Relaxed structures from a DFT study of Ge on Si's site near the interface of SiO2 on Si0.75Ge0.25(110) strained to Si

They can include metastable forms and reference structures, such as a clean host or a free molecule. Learned potentials proposed many of the starting structures, and made any amorphous part.

A periodic cell (Ge25H6O73Si127), relaxed in r2SCAN:
231
Lattice="10.8886 0 0 0 11.5491 0 -0.1192 0.8476 31.2664" pbc="T T T"
Si 1.494 0.331 0.619
Si 7.935 2.165 0.631
Si 1.518 4.107 0.558
Si 7.97 6.082 0.632
Si 2.867 6.048 0.686
Si 1.466 7.908 0.659
Si 2.728 9.889 0.703
Si 2.905 2.209 0.771
Si 6.686 4.139 0.836
Si 6.715 8.039 0.844
Si 8.075 9.939 0.805
Si 6.635 0.219 0.851
Si 0.009 0.309 2.506
Si 9.499 2.207 2.452
Si 0.024 4.125 2.459
Si 9.5 6.029 2.464
Ge 0.019 7.956 2.575
Si 9.545 9.93 2.617
Si 4.035 6.054 2.716
Si 3.992 9.91 2.691
Si 5.351 0.252 2.781
Si 4.049 2.185 2.787
Ge 5.406 4.126 2.809
Ge 5.4 8.001 2.795
Si 1.243 0.274 4.541
Si 8.166 2.197 4.462
Si 1.289 4.162 4.491
Si 8.205 6.047 4.492
Si 6.79 0.293 4.613
Ge 2.617 2.202 4.644
Si 2.672 6.05 4.603
Si 1.304 7.947 4.611
Ge 2.649 9.905 4.633
Ge 8.19 9.908 4.598
Si 6.861 4.132 4.656
Si 6.83 7.95 4.67
Si 10.856 0.247 6.507
Ge 9.471 2.172 6.476
Ge -0.016 4.152 6.493
Si 4.086 6.044 6.502
Si 9.501 6.089 6.463
Si -0.022 7.981 6.549
Si 5.462 0.26 6.555
Ge 4.081 2.21 6.587
Si 5.475 4.146 6.552
Si 5.439 7.973 6.567
Si 4.086 9.9 6.559
Si 9.517 9.892 6.575
Ge 8.128 6.062 8.421
Ge 1.35 0.268 8.467
Si 6.795 0.266 8.484
Si 2.707 2.221 8.527
Si 8.13 2.19 8.463
Si 1.34 4.108 8.476
Si 6.78 4.102 8.489
Ge 2.723 6.05 8.47
Si 1.343 7.996 8.474
Si 6.753 8.006 8.521
Si 2.743 9.875 8.497
Si 8.15 9.898 8.492
Si 9.496 2.186 10.388
Si -0.007 4.086 10.405
Si 4.082 6.084 10.427
Ge 9.548 6.062 10.396
Si 0.023 8.018 10.428
Si 9.52 9.899 10.406
Si -0.028 11.819 10.433
Ge 5.411 11.815 10.438
Si 4.018 2.202 10.46
Ge 5.423 4.124 10.455
Si 5.434 7.986 10.475
Si 4.041 9.863 10.465
Si 8.142 2.19 12.318
Si 1.324 4.101 12.347
Ge 2.684 6.062 12.35
Si 2.684 2.186 12.388
Si 6.791 4.092 12.408
Ge 8.141 6.054 12.384
Si 1.315 8.018 12.403
Si 6.749 7.991 12.431
Si 2.714 9.898 12.415
Ge 8.168 9.896 12.377
Si 1.35 11.803 12.354
Si 6.784 11.833 12.391
Si 4.061 2.168 14.297
Ge 9.527 2.215 14.252
Si 5.434 4.067 14.326
Si 0.011 4.153 14.291
Ge 4.111 6.061 14.326
Si 9.535 6.065 14.308
Ge 0.022 11.778 14.343
Si 5.426 11.822 14.31
Si -0.017 7.98 14.352
Si 5.434 8.03 14.393
Si 4.04 9.918 14.387
Si 9.493 9.862 14.364
Si 1.457 4.103 16.147
Si 2.769 2.169 16.246
Ge 8.087 6.049 16.203
Si 8.086 9.903 16.248
Si 6.762 11.823 16.24
Ge 8.208 2.188 16.272
Si 6.748 4.087 16.263
Si 2.744 6.028 16.261
Si 1.353 11.842 16.336
Ge 1.332 7.967 16.355
Si 6.7 8.014 16.389
Si 2.728 9.926 16.382
Si 0.199 4.183 18.072
Si 9.528 5.928 18.06
Si 9.434 9.934 18.144
Si 4.099 2.193 18.192
Si 9.672 2.318 18.184
Si 5.451 4.108 18.232
Si 4.045 5.989 18.206
Si 10.697 7.953 18.239
Si 5.451 11.827 18.189
Si -0.037 11.798 18.265
Si 5.298 7.947 18.372
Si 4.024 9.984 18.393
H 3.184 2.168 19.374
O 8.646 2.753 19.4
O 8.611 5.502 19.371
O 1.058 4.327 19.489
O 6.444 11.91 19.511
O 6.394 4.1 19.593
O 3.115 5.977 19.565
O 8.559 9.94 19.554
O 0.858 11.57 19.629
O 6.107 7.676 19.806
O 3.143 10.282 19.768
Si 7.971 4.125 19.947
Si 1.923 5.328 20.434
Si 0.292 7.915 20.529
Ge 7.443 10.881 20.486
Si 1.782 10.644 20.587
O 1.021 6.538 21.011
O 1.094 9.243 21.003
H 9.858 7.946 21.179
Si 6.079 8.159 21.345
O 6.544 9.711 21.4
O 8.262 4.127 21.511
O 8.219 11.963 21.595
O 2.516 4.503 21.678
O 4.592 8.14 22.005
O 1.968 11.463 21.957
O 6.978 7.187 22.303
O 3.108 2.099 22.613
O 4.965 3.981 22.596
Si 3.369 3.688 22.755
O 6.626 2.023 23.05
Si 8.733 4.599 22.961
O 9.194 6.161 23.025
Si 7.731 0.853 23.078
Si 2.091 0.973 23.17
O 9.972 3.709 23.462
Si 8.098 7.268 23.489
O 0.71 1.68 23.644
Si 6.095 3.427 23.632
Si 4.425 8.308 23.609
O 8.402 8.866 23.649
O 7.013 11.165 23.792
O 9.025 1.286 23.917
O 7.38 4.388 23.851
O 3.182 9.253 23.977
Si 10.235 2.301 24.221
O 4.119 6.841 24.242
O 5.798 8.919 24.232
O 2.941 4.063 24.282
Si 7.208 9.703 24.405
O 2.684 11.758 24.473
H 0.347 9.203 24.849
O 0.771 10.064 24.832
Si 2.372 10.245 24.972
O 5.347 3.289 25.072
O 7.828 6.857 25.055
Si 3.893 3.805 25.579
O 10.202 2.582 25.823
Si 3.61 6.695 25.775
O 2.009 6.971 25.864
O 7.569 9.903 25.969
O 10.294 7.182 26.128
O 9.091 4.903 26.349
O 3.989 5.231 26.349
Si 8.817 6.495 26.29
O 3.253 2.681 26.529
O 2.85 10.001 26.506
H 6.689 12.255 26.479
O 4.381 7.844 26.599
Si 0.807 7.047 26.939
Si 9.484 3.462 26.975
Si 6.763 10.888 26.991
O 5.29 10.294 27.188
Si 4.066 9.276 27.289
O 8.138 2.811 27.614
O 8.141 7.056 27.642
O 1.366 1.317 27.803
O 0.874 5.763 27.89
O 1.016 8.311 27.909
Si 2.644 2.286 27.958
O 10.466 3.603 28.257
O 7.474 10.873 28.444
O 9.858 12.037 28.551
O 2.175 3.637 28.729
O 9.683 9.433 28.714
Si 0.796 4.477 28.842
O 3.735 1.49 28.856
O 7.378 4.961 28.919
O 3.851 8.895 28.853
Si 7.454 3.361 28.98
Si 7.427 6.56 28.996
Si 0.53 12.134 28.97
O 5.932 2.842 29.062
O 5.922 7.158 29.086
Si 0.356 9.192 29.072
O 1.108 10.627 29.142
Si 8.929 10.817 29.093
Si 4.806 2.071 29.916
Si 4.766 8 29.854
O 8.305 2.917 30.302
O 8.322 6.985 30.293
O 0.65 1.344 30.4
O 0.561 4.893 30.387
O 0.473 8.523 30.537
O 3.786 6.988 30.658
O 8.861 10.912 30.7
O 5.526 0.912 30.783
H 3.555 10.752 30.831
O 4.01 3.062 30.918
O 5.514 9.012 30.866
H 5.593 5.036 30.985

A periodic cell (Ge25H6O73Si127), relaxed in r2SCAN:
231
Lattice="10.8886 0 0 0 11.5491 0 -0.1192 0.8476 31.2664" pbc="T T T"
Si 1.484 4.059 0.512
Si 1.496 0.304 0.606
Si 7.936 2.148 0.63
Si 2.847 6.009 0.642
Si 7.969 6.068 0.625
Si 1.455 7.88 0.632
Si 2.724 9.861 0.699
Si 2.895 2.186 0.771
Si 6.685 4.123 0.829
Si 6.71 8.023 0.832
Si 8.07 9.926 0.778
Si 6.631 0.205 0.856
Si 0.016 4.11 2.447
Si 0.004 0.293 2.497
Si 9.492 2.192 2.456
Si 9.493 6.015 2.463
Ge 0.016 7.94 2.563
Si 9.538 9.914 2.599
Si 4.011 6.031 2.69
Si 3.984 9.894 2.692
Si 5.344 0.238 2.786
Si 4.042 2.172 2.787
Ge 5.4 4.114 2.803
Ge 5.386 7.979 2.782
Si 1.234 0.265 4.541
Si 8.155 2.188 4.468
Si 1.28 4.153 4.487
Si 8.197 6.038 4.494
Si 6.779 0.283 4.624
Ge 2.611 2.193 4.648
Si 2.664 6.04 4.596
Si 1.294 7.938 4.609
Ge 2.641 9.896 4.638
Ge 8.181 9.896 4.59
Si 6.849 4.124 4.658
Si 6.815 7.939 4.664
Si 10.845 0.244 6.512
Ge 9.459 2.169 6.486
Ge -0.024 4.148 6.497
Si 4.073 6.043 6.504
Si 9.492 6.086 6.469
Si 5.454 0.256 6.575
Ge 4.07 2.206 6.6
Si 5.464 4.144 6.559
Si 5.429 7.971 6.57
Si 10.858 7.98 6.554
Si 4.075 9.899 6.571
Si 9.503 9.888 6.58
Ge 8.121 6.066 8.43
Ge 1.335 0.272 8.483
Si 6.783 0.27 8.514
Si 2.698 2.223 8.546
Si 8.119 2.193 8.478
Si 1.329 4.109 8.49
Si 6.768 4.107 8.501
Ge 2.711 6.055 8.478
Si 1.33 8.003 8.488
Si 6.744 8.01 8.527
Si 2.733 9.881 8.515
Si 8.142 9.903 8.51
Si 9.478 2.194 10.409
Si -0.018 4.09 10.424
Si 4.069 6.096 10.438
Ge 9.543 6.072 10.407
Si 9.503 9.912 10.438
Si 4.004 2.209 10.488
Ge 5.41 4.133 10.471
Si 0.013 8.034 10.45
Si 5.426 7.998 10.484
Si 4.031 9.874 10.489
Si -0.04 11.83 10.457
Ge 5.403 11.826 10.484
Si 8.126 2.205 12.346
Si 2.678 2.196 12.427
Si 1.312 4.107 12.371
Si 6.778 4.115 12.427
Ge 2.662 6.075 12.359
Ge 8.135 6.072 12.391
Si 1.305 8.041 12.431
Si 6.742 8.011 12.441
Si 2.709 9.921 12.446
Ge 8.157 9.924 12.426
Si 1.334 11.816 12.388
Si 6.762 11.853 12.461
Si 4.063 2.2 14.34
Ge 9.524 2.228 14.272
Si 5.421 4.1 14.346
Si 0.004 4.167 14.321
Ge 4.073 6.089 14.341
Si 9.535 6.083 14.312
Si -0.043 8.013 14.376
Si 5.397 8.047 14.38
Si 4.026 9.946 14.432
Si 9.468 9.89 14.433
Ge 0.025 11.794 14.397
Si 5.428 11.855 14.419
Si 1.446 4.132 16.186
Ge 8.067 6.069 16.178
Si 2.8 2.212 16.307
Ge 8.252 2.214 16.316
Si 6.759 4.093 16.269
Si 2.673 6.09 16.263
Si 8.03 9.889 16.317
Ge 1.243 8.039 16.415
Si 6.654 8.002 16.361
Si 2.727 9.944 16.443
Si 1.391 11.89 16.375
Si 6.771 11.859 16.38
Si 0.19 4.366 18.102
Si 9.462 5.996 18.054
Si 9.725 2.512 18.213
Si 5.452 4.209 18.211
Si 3.996 6.017 18.166
Si 10.568 7.98 18.32
Si 0.205 0.617 18.409
Si 3.935 2.485 18.38
Si 5.305 7.875 18.353
Si 9.03 9.751 18.423
Si 4.067 9.878 18.43
Si 5.673 11.555 18.461
O 9.959 11.06 18.677
O 4.79 1.252 19.057
H 2.854 2.808 19.344
O 8.586 2.828 19.36
O 8.565 5.569 19.372
O 6.351 4.188 19.601
O 0.949 4.572 19.568
O 3.146 6.002 19.572
O 1.286 11.932 19.61
O 6.096 7.517 19.778
O 3.217 10.176 19.82
Si 7.927 4.192 19.943
Ge 7.355 10.676 20.038
Si 1.932 5.482 20.49
Si 0.282 8.046 20.56
Si 1.899 10.765 20.572
O 0.935 9.502 20.847
O 1.172 6.784 21.086
O 7.972 11.922 21.178
H 9.883 8.028 21.283
Si 6.099 8.064 21.306
O 6.684 9.561 21.253
O 8.255 4.153 21.493
O 2.488 4.603 21.715
O 4.611 8.134 21.969
O 2.102 11.441 22.009
O 6.954 7.1 22.317
O 3.086 2.159 22.591
O 4.96 4.017 22.563
Si 7.685 0.805 22.713
Si 3.362 3.746 22.747
O 6.594 1.998 22.846
Si 8.745 4.573 22.953
O 9.199 6.134 23.036
Si 2.139 0.995 23.189
O 10.011 3.697 23.41
O 9.053 1.254 23.451
Si 6.099 3.366 23.539
Si 8.086 7.229 23.489
O 0.724 1.637 23.647
Si 4.441 8.319 23.573
O 8.411 8.82 23.612
O 7.059 11.143 23.559
O 7.401 4.293 23.836
O 3.203 9.273 23.943
Si 10.177 2.223 24.072
O 4.126 6.854 24.211
O 5.815 8.942 24.184
O 2.959 4.083 24.289
Si 7.23 9.738 24.286
O 2.75 11.795 24.497
H 0.381 9.257 24.814
O 0.815 10.113 24.814
O 5.353 3.18 24.981
Si 2.418 10.27 24.956
O 7.821 6.821 25.055
Si 3.948 3.77 25.545
O 9.971 2.418 25.685
Si 3.654 6.658 25.751
O 7.59 10.018 25.839
O 2.046 6.885 25.886
O 10.314 7.108 26.094
O 9.08 4.836 26.299
O 4.106 5.201 26.3
Si 8.83 6.436 26.267
H 6.588 0.745 26.424
O 3.302 2.666 26.514
O 2.888 9.981 26.485
O 4.412 7.812 26.577
Si 9.438 3.369 26.887
Si 0.816 6.995 26.927
Si 6.762 10.926 26.91
O 5.339 10.24 27.161
Si 4.101 9.244 27.262
O 8.114 2.772 27.617
O 8.178 7.006 27.631
O 1.408 1.277 27.767
Si 2.675 2.261 27.931
O 0.839 5.741 27.92
O 1.005 8.285 27.871
O 10.509 3.503 28.106
O 7.508 10.923 28.346
O 9.892 12.033 28.528
O 2.181 3.609 28.692
O 9.681 9.432 28.682
O 3.755 1.472 28.845
Si 0.773 4.402 28.792
O 3.87 8.867 28.826
O 7.407 4.937 28.929
Si 0.565 12.108 28.939
Si 7.464 3.338 28.988
Si 7.451 6.536 28.987
Si 0.353 9.17 29.037
Si 8.934 10.826 29.045
O 5.937 2.84 29.088
O 5.943 7.132 29.073
O 1.123 10.595 29.112
Si 4.776 7.97 29.832
Si 4.807 2.057 29.921
O 8.322 2.892 30.305
O 8.333 6.975 30.29
O 0.686 1.319 30.37
O 0.509 4.767 30.352
O 0.461 8.507 30.508
O 3.786 6.961 30.632
O 8.821 10.911 30.652
O 5.518 0.896 30.792
H 3.558 10.728 30.833
O 3.998 3.044 30.917
O 5.513 8.985 30.852
H 5.589 5.019 30.982

A periodic cell (Ge25H6O73Si127), relaxed in HSE06:
231
Lattice="10.8886 0 0 0 11.5491 0 -0.1192 0.8476 31.2664" pbc="T T T"
Si 1.493 4.086 0.527
Si 1.496 0.319 0.634
Si 7.934 2.168 0.647
Si 7.965 6.082 0.634
Si 2.849 6.036 0.662
Si 1.456 7.902 0.666
Si 2.725 9.879 0.725
Si 2.894 2.204 0.782
Si 6.684 4.139 0.848
Si 6.708 8.036 0.849
Si 8.059 9.943 0.8
Si 6.626 0.226 0.871
Si 0.003 0.306 2.514
Si 9.496 2.204 2.465
Si 0.018 4.123 2.452
Si 9.493 6.024 2.468
Ge 0.013 7.951 2.585
Si 9.54 9.928 2.608
Si 4.018 6.045 2.703
Si 3.99 9.907 2.708
Si 5.344 0.253 2.799
Si 4.045 2.185 2.795
Ge 5.402 4.127 2.821
Ge 5.389 7.991 2.8
Si 1.238 0.271 4.547
Si 8.162 2.195 4.47
Si 1.285 4.163 4.487
Si 8.205 6.044 4.497
Si 6.786 0.292 4.628
Si 2.67 6.047 4.601
Si 1.302 7.944 4.62
Ge 2.648 9.904 4.649
Ge 8.186 9.905 4.595
Ge 2.612 2.202 4.653
Si 6.861 4.131 4.667
Si 6.827 7.943 4.674
Si 10.855 0.243 6.512
Ge 9.47 2.169 6.482
Ge -0.015 4.152 6.496
Si 4.088 6.043 6.499
Si 9.503 6.091 6.466
Si 5.466 0.258 6.575
Ge 4.083 2.209 6.597
Si 5.477 4.147 6.56
Si -0.021 7.982 6.556
Si 5.441 7.971 6.574
Si 4.092 9.899 6.571
Si 9.515 9.89 6.575
Ge 8.134 6.064 8.425
Ge 1.355 0.267 8.471
Si 6.8 0.267 8.506
Si 2.712 2.222 8.541
Si 8.134 2.19 8.471
Si 1.344 4.106 8.483
Si 6.784 4.102 8.494
Ge 2.725 6.052 8.469
Si 1.347 8 8.478
Si 6.757 8.008 8.526
Si 2.751 9.874 8.508
Si 8.154 9.9 8.495
Si 9.501 2.186 10.392
Si 0.003 4.082 10.415
Si 4.09 6.088 10.423
Ge 9.562 6.064 10.399
Si 0.033 8.026 10.432
Si 9.525 9.903 10.407
Si -0.021 11.821 10.438
Si 4.023 2.203 10.476
Ge 5.429 4.125 10.459
Si 5.443 7.988 10.481
Si 4.05 9.863 10.476
Ge 5.419 11.817 10.471
Si 8.149 2.191 12.32
Ge 2.689 6.067 12.345
Si 2.7 2.185 12.41
Si 1.337 4.097 12.357
Si 6.803 4.093 12.409
Ge 8.155 6.056 12.387
Si 1.328 8.028 12.403
Si 6.761 7.995 12.436
Si 2.73 9.906 12.424
Ge 8.176 9.903 12.38
Si 1.363 11.806 12.355
Si 6.79 11.839 12.438
Ge 9.541 2.213 14.247
Si 4.08 2.17 14.324
Si 5.444 4.072 14.319
Si 0.028 4.152 14.302
Ge 4.124 6.068 14.315
Si 9.561 6.071 14.304
Si -0.002 7.989 14.347
Ge 0.044 11.778 14.348
Si 5.445 8.04 14.395
Si 4.056 9.927 14.398
Si 9.506 9.866 14.36
Si 5.448 11.828 14.385
Si 1.475 4.094 16.159
Si 6.769 4.1 16.239
Si 2.736 6.036 16.231
Ge 8.102 6.065 16.185
Si 2.806 2.168 16.284
Ge 8.232 2.204 16.274
Ge 1.34 7.981 16.349
Si 8.123 9.893 16.256
Si 6.813 11.819 16.325
Si 1.376 11.853 16.342
Si 6.708 8.02 16.388
Si 2.747 9.934 16.387
Si 9.538 5.954 18.041
Si 0.202 4.215 18.074
Si 9.692 2.344 18.178
Si 5.475 4.216 18.186
Si 4.02 6.017 18.167
Si 10.716 7.965 18.236
Si 9.461 9.944 18.16
Si 3.964 2.474 18.333
Si -0.019 11.82 18.259
Si 5.299 7.909 18.365
Si 4.032 9.902 18.402
Si 5.691 11.531 18.397
O 4.881 1.273 18.975
H 2.885 2.719 19.32
O 8.623 2.779 19.354
O 8.642 5.524 19.357
O 6.406 4.17 19.549
O 0.997 4.399 19.516
O 3.111 5.953 19.532
O 8.593 9.986 19.551
O 0.905 11.625 19.603
O 3.147 10.275 19.746
O 6.075 7.608 19.8
Si 7.976 4.157 19.917
Ge 7.206 10.869 20.195
Si 1.917 5.367 20.438
Si 0.3 7.952 20.527
Si 1.798 10.678 20.568
O 1.073 6.609 21.021
O 1.075 9.3 20.977
H 9.867 7.964 21.17
Si 6.066 8.141 21.328
O 6.553 9.672 21.312
O 7.833 12.088 21.3
O 8.256 4.131 21.479
O 2.49 4.538 21.684
O 1.996 11.492 21.934
O 4.581 8.135 21.996
O 6.954 7.18 22.305
O 3.074 2.138 22.613
O 4.927 4.027 22.603
Si 3.337 3.723 22.763
Si 7.621 0.873 22.864
Si 8.72 4.608 22.929
O 9.175 6.167 22.996
O 6.525 2.034 23.053
Si 2.075 0.994 23.158
O 9.968 3.733 23.43
Si 8.082 7.267 23.479
O 9.009 1.294 23.561
O 0.682 1.672 23.625
Si 6.059 3.454 23.623
Si 4.427 8.325 23.597
O 8.403 8.856 23.626
O 7.033 11.162 23.65
O 7.368 4.386 23.812
O 3.197 9.285 23.966
Si 10.161 2.272 24.106
O 4.103 6.87 24.245
O 5.806 8.938 24.199
O 2.916 4.086 24.293
Si 7.214 9.736 24.328
O 2.671 11.781 24.46
H 0.387 9.194 24.798
O 0.786 10.062 24.832
O 7.831 6.849 25.044
Si 2.383 10.267 24.963
O 5.334 3.338 25.073
Si 3.877 3.83 25.581
O 10.006 2.483 25.719
Si 3.596 6.716 25.775
O 1.996 6.985 25.878
O 7.57 9.986 25.885
O 10.285 7.146 26.139
O 9.062 4.873 26.321
Si 8.806 6.468 26.28
H 6.635 0.75 26.439
O 3.969 5.253 26.35
O 3.256 2.693 26.526
O 2.869 10.024 26.495
O 4.375 7.856 26.597
Si 9.442 3.418 26.916
Si 6.761 10.929 26.934
Si 0.794 7.039 26.951
O 5.313 10.293 27.167
Si 4.08 9.292 27.278
O 8.123 2.807 27.64
O 8.132 7.026 27.635
O 1.396 1.294 27.813
O 0.876 5.761 27.907
O 0.987 8.302 27.923
Si 2.66 2.281 27.954
O 10.502 3.563 28.137
O 7.498 10.918 28.372
O 9.882 12.041 28.56
O 2.174 3.625 28.719
O 9.671 9.445 28.727
Si 0.785 4.444 28.806
O 3.874 8.914 28.843
O 3.759 1.502 28.85
O 7.378 4.96 28.945
Si 7.461 3.365 29.007
Si 7.424 6.556 28.999
Si 0.551 12.122 28.979
O 5.943 2.849 29.108
O 5.921 7.155 29.09
Si 0.339 9.19 29.083
Si 8.922 10.837 29.073
O 1.109 10.612 29.153
Si 4.766 8.003 29.847
Si 4.806 2.076 29.934
O 8.318 2.93 30.326
O 8.312 6.987 30.298
O 0.67 1.324 30.409
O 0.531 4.825 30.361
O 3.771 7 30.643
O 0.453 8.533 30.552
O 8.8 10.931 30.675
O 5.511 0.92 30.812
O 3.993 3.059 30.928
O 5.512 9 30.873
H 3.556 10.743 30.858
H 5.583 5.031 31.006

A periodic cell (Ge25H6O73Si127), relaxed in HSE06:
231
Lattice="10.8886 0 0 0 11.5491 0 -0.1192 0.8476 31.2664" pbc="T T T"
Si 1.498 0.33 0.642
Si 1.518 4.106 0.567
Si 7.965 6.085 0.641
Si 7.934 2.173 0.651
Si 2.865 6.05 0.691
Si 1.466 7.91 0.672
Si 2.729 9.89 0.726
Si 2.904 2.211 0.788
Si 8.062 9.945 0.811
Si 6.628 0.23 0.866
Si 6.684 4.144 0.851
Si 6.709 8.041 0.853
Si 0.003 0.312 2.517
Si 9.498 2.211 2.466
Si 0.019 4.129 2.464
Si 9.495 6.03 2.47
Ge 0.013 7.958 2.583
Si 9.54 9.934 2.617
Si 4.03 6.056 2.721
Si 3.991 9.914 2.709
Si 5.348 0.255 2.794
Si 4.051 2.187 2.798
Ge 5.404 4.132 2.824
Ge 5.395 8.002 2.806
Si 1.236 0.276 4.548
Si 8.162 2.2 4.468
Si 1.285 4.168 4.492
Si 8.204 6.05 4.496
Si 6.788 0.296 4.62
Ge 2.61 2.206 4.649
Si 2.668 6.053 4.607
Si 1.3 7.949 4.617
Ge 2.644 9.909 4.646
Ge 8.188 9.911 4.6
Si 6.863 4.136 4.667
Si 6.83 7.951 4.677
Si 10.851 0.248 6.51
Ge 9.468 2.173 6.479
Ge -0.019 4.156 6.494
Si 4.085 6.047 6.501
Si 9.499 6.095 6.463
Si 5.461 0.262 6.559
Ge 4.08 2.213 6.589
Si 5.473 4.15 6.555
Si -0.025 7.985 6.551
Si 5.436 7.976 6.57
Si 4.087 9.903 6.565
Si 9.515 9.893 6.577
Ge 8.125 6.067 8.418
Ge 1.35 0.27 8.466
Si 6.795 0.269 8.483
Si 2.704 2.226 8.527
Si 8.127 2.193 8.463
Si 1.338 4.11 8.476
Si 6.778 4.105 8.488
Ge 2.72 6.054 8.467
Si 1.342 8.001 8.471
Si 6.75 8.011 8.521
Si 2.743 9.876 8.498
Si 8.148 9.901 8.49
Si 9.494 2.189 10.383
Si -0.008 4.087 10.401
Si 4.082 6.09 10.421
Ge 9.549 6.066 10.39
Si 0.023 8.025 10.422
Si 9.518 9.902 10.4
Si -0.032 11.822 10.428
Ge 5.408 11.817 10.434
Si 4.014 2.205 10.456
Ge 5.42 4.127 10.451
Si 5.433 7.99 10.473
Si 4.039 9.863 10.463
Si 8.14 2.194 12.308
Si 1.324 4.103 12.339
Ge 2.68 6.068 12.342
Si 1.35 11.805 12.344
Si 2.68 2.188 12.38
Si 6.791 4.094 12.4
Ge 8.14 6.057 12.376
Si 1.313 8.025 12.394
Si 6.747 7.995 12.426
Si 2.713 9.901 12.408
Ge 8.167 9.9 12.37
Si 6.783 11.838 12.385
Ge 9.53 2.219 14.238
Si 4.061 2.17 14.281
Si 5.431 4.068 14.31
Si 0.013 4.159 14.28
Ge 4.112 6.065 14.316
Si 9.539 6.07 14.296
Si -0.016 7.984 14.342
Ge 0.023 11.778 14.331
Si 5.424 11.826 14.3
Si 5.433 8.036 14.386
Si 4.039 9.922 14.376
Si 9.492 9.863 14.356
Si 1.463 4.105 16.131
Si 2.772 2.172 16.228
Si 6.75 4.089 16.238
Ge 8.084 6.055 16.183
Si 8.083 9.906 16.236
Si 6.762 11.825 16.225
Ge 8.209 2.192 16.256
Si 2.745 6.031 16.251
Ge 1.33 7.97 16.344
Si 1.359 11.846 16.317
Si 6.696 8.02 16.382
Si 2.727 9.929 16.366
Si 9.527 5.928 18.038
Si 0.203 4.189 18.053
Si 9.434 9.944 18.129
Si 4.106 2.195 18.167
Si 9.68 2.324 18.163
Si 5.459 4.106 18.203
Si 4.051 5.983 18.192
Si 10.686 7.957 18.221
Si -0.031 11.805 18.24
Si 5.449 11.825 18.171
Si 5.29 7.95 18.364
Si 4.017 9.988 18.375
H 3.194 2.178 19.347
O 8.616 5.495 19.345
O 8.664 2.753 19.385
O 1.058 4.334 19.47
O 8.57 9.973 19.539
O 6.433 11.892 19.494
O 6.407 4.09 19.556
O 3.131 5.95 19.552
O 0.858 11.581 19.604
O 3.139 10.299 19.746
O 6.091 7.686 19.8
Si 7.978 4.121 19.922
Si 1.927 5.326 20.416
Si 0.296 7.919 20.506
Ge 7.441 10.886 20.475
Si 1.777 10.655 20.563
O 1.039 6.549 20.977
O 1.096 9.251 20.965
H 9.873 7.944 21.174
Si 6.08 8.163 21.339
O 6.557 9.707 21.382
O 8.256 4.129 21.486
O 8.195 11.971 21.589
O 2.499 4.506 21.671
O 1.943 11.466 21.939
O 4.598 8.149 22.006
O 6.977 7.192 22.297
O 3.066 2.1 22.594
O 4.94 3.958 22.582
Si 3.344 3.682 22.743
Si 8.71 4.594 22.941
O 9.179 6.151 23.013
Si 7.714 0.847 23.076
O 6.61 2.014 23.056
Si 2.058 0.971 23.155
O 9.937 3.696 23.453
Si 8.093 7.262 23.486
O 0.679 1.673 23.637
Si 6.073 3.42 23.619
Si 4.429 8.314 23.608
O 8.402 8.857 23.645
O 7.351 4.392 23.817
O 7.001 11.151 23.777
O 9.004 1.274 23.919
O 3.203 9.276 23.972
Si 10.208 2.294 24.218
O 4.096 6.855 24.238
O 5.809 8.901 24.233
O 2.929 4.055 24.272
Si 7.211 9.696 24.397
O 2.662 11.765 24.456
O 0.786 10.046 24.836
H 0.375 9.182 24.858
Si 2.381 10.253 24.968
O 5.333 3.292 25.061
O 7.838 6.852 25.053
Si 3.881 3.806 25.567
O 10.176 2.583 25.818
Si 3.596 6.7 25.771
O 1.997 6.971 25.876
O 7.578 9.91 25.954
O 10.29 7.172 26.149
O 3.979 5.234 26.329
Si 8.811 6.491 26.298
O 9.076 4.9 26.356
O 3.246 2.689 26.526
O 2.874 10.016 26.497
H 6.679 12.254 26.465
O 4.37 7.841 26.597
Si 9.479 3.465 26.979
Si 0.803 7.051 26.956
Si 6.773 10.889 26.979
O 5.311 10.279 27.188
Si 4.077 9.276 27.285
O 8.145 2.818 27.642
O 8.128 7.051 27.646
O 1.381 1.319 27.827
O 0.881 5.782 27.92
O 1.009 8.323 27.914
Si 2.652 2.297 27.961
O 10.478 3.616 28.243
O 7.495 10.886 28.422
O 9.876 12.04 28.574
O 2.18 3.648 28.723
O 9.69 9.443 28.736
Si 0.803 4.482 28.847
O 3.865 8.897 28.848
O 3.754 1.514 28.852
O 7.382 4.966 28.939
Si 7.464 3.37 29.006
Si 7.424 6.562 29.006
Si 0.545 12.134 28.991
O 5.944 2.854 29.094
O 5.919 7.153 29.098
Si 0.362 9.199 29.085
Si 8.934 10.826 29.099
O 1.118 10.629 29.158
Si 4.808 2.086 29.93
Si 4.766 8 29.858
O 8.311 2.933 30.328
O 8.313 6.99 30.304
O 0.664 1.336 30.422
O 0.57 4.878 30.395
O 0.484 8.531 30.547
O 3.778 6.999 30.663
O 8.831 10.919 30.701
O 5.518 0.928 30.802
O 3.998 3.067 30.928
O 5.514 9.006 30.874
H 3.559 10.755 30.859
H 5.588 5.036 31.004
